With PBE0-D3(BJ) on r2SCAN+rVV10 geometries, we obtain for one He atom in amorphous ZrO2 (at one cell's bottleneck, in a ring of 4 Zr and 4 O atoms, centred 1.62 Å from the nearest atom of the undisturbed glass, closest contact He to O 1.90 Å) (remark: not checked against measurements; a learned potential made the glass) a barrier to permeation (highest point of the easiest path through the glass, relative to the free gas) of 1.54 eV and a barrier to diffusion (highest point of the easiest path through the glass, relative to the lowest site) of 1.38 eV.
Calculations on one He atom in amorphous Ta2O5 (at one cell's bottleneck, in a ring of 5 Ta and 5 O atoms, centred 1.8 Å from the nearest atom of the undisturbed glass, closest contact He to O 2.06 Å) with r2SCAN+rVV10 (remark: not checked against measurements; a learned potential made the glass; the barrier is only a lower bound for its path) yield a barrier to permeation (highest point of the easiest path through the glass, relative to the free gas) of 1.10 eV, a barrier to diffusion (highest point of the easiest path through the glass, relative to the lowest site) of 1.06 eV and a zero-point correction to the barrier to permeation of 0.07 eV.
With PBE0-D3(BJ) on r2SCAN+rVV10 geometries, we obtain for one Xe atom in borophosphosilicate glass with three B and two P to 14 Si (modelled as Si28B6P4O75) (at one cell's bottleneck, in a ring of 5 Si, 2 P and 7 O atoms, centred 0.87 Å from the nearest atom of the undisturbed glass, closest contact Xe to O 2.87 Å) (remark: not checked against measurements; the glass is a bond-switching model; bonds of the glass change; counted from a lower form of the glass) a barrier to permeation (highest point of the easiest path through the glass, relative to the free gas) of 1.99 eV and a barrier to diffusion (highest point of the easiest path through the glass, relative to the lowest site) of 2.14 eV.
With rev-vdW-DF2 on r2SCAN+rVV10 geometries, we obtain for one Xe atom in FSG (SiOF) with 7 at.% F (modeled as Si36F8O68) (bottleneck of one cell, ring = 11 Si + 11 O, d(bottleneck center–nearest atom) = 2.09 Å in the unperturbed host, guest–host d_min = 2.99 Å for Xe···O) (remark: not checked against measurements; the glass is a bond-switching model) a barrier to permeation (highest point of the easiest path through the glass, relative to the free gas) of 1.49 eV and a barrier to diffusion (highest point of the easiest path through the glass, relative to the lowest site) of 1.66 eV.
With rev-vdW-DF2 on r2SCAN+rVV10 geometries, we obtain for one CO2 molecule in densified amorphous SiO2 (at one cell's bottleneck, in a ring of 8 Si and 8 O atoms, centred 1.85 Å from the nearest atom of the undisturbed glass, closest contact C to O 2.39 Å) (remark: not checked against measurements; the glass is a bond-switching model) a barrier to permeation (highest point of the easiest path through the glass, relative to the free gas) of 2.24 eV and a barrier to diffusion (highest point of the easiest path through the glass, relative to the lowest site) of 2.10 eV.
Calculations on one H2 molecule in amorphous Si42C10O64 cell representing H-free SiOC with 9 at.% C (one amorphous cell, at its Si12C1O11 ring bottleneck, nearest atom 2.84 Å from the center in the gas-free matrix, minimum penetrant–matrix distance H–O 2.49 Å) with r2SCAN on r2SCAN+rVV10 geometries (remark: not checked against measurements; the glass is a bond-switching model) yield a barrier to permeation (highest point of the easiest path through the glass, relative to the free gas) of 0.01 eV and a barrier to diffusion (highest point of the easiest path through the glass, relative to the lowest site) of 0.05 eV.
With r2SCAN+rVV10, we obtain for one Ar atom in hydrogenated amorphous carbon (a-C:H) with 36% H (modelled as C96H54) (at one cell's bottleneck, in a ring of 27 C atoms, centred 1.47 Å from the nearest atom of the undisturbed glass, closest contact Ar to H 2.23 Å) (remark: not checked against measurements; the glass is a bond-switching model) a barrier to permeation (highest point of the easiest path through the glass, relative to the free gas) of 2.07 eV, a barrier to diffusion (highest point of the easiest path through the glass, relative to the lowest site) of 1.82 eV and a zero-point correction to the barrier to permeation of 0.03 eV.
With r2SCAN on r2SCAN+rVV10 geometries, we obtain for one NH3 molecule in amorphous SiBCN with 8% H (modelled as Si28B24N54C8H10) (at one cell's bottleneck, in a ring of 3 Si, 4 B, 1 C and 6 N atoms, centred 1.67 Å from the nearest atom of the undisturbed glass, closest contact H to N 1.84 Å) (remark: not checked against measurements; the glass is a bond-switching model; for the intact gas, which may also react with the glass; a lower path may be missing) a barrier to permeation (highest point of the easiest path through the glass, relative to the free gas) of 1.86 eV and a barrier to diffusion (highest point of the easiest path through the glass, relative to the lowest site) of 2.63 eV.